Computed values

[DFT-LDA] hexagonal LaNiSb in P6₃/mmc, No. 194: bulk modulus = 98 GPa
[r²SCAN] Nd2Co2Ga in Immm: bulk modulus = 74 GPa
[r2SCAN+U] triclinic LiMn₂(PO₄)₂·2H₂O in P1, No. 1: bulk modulus = 65 GPa
[r²SCAN] Fe3Si in Fm-3m: bulk modulus = 176 GPa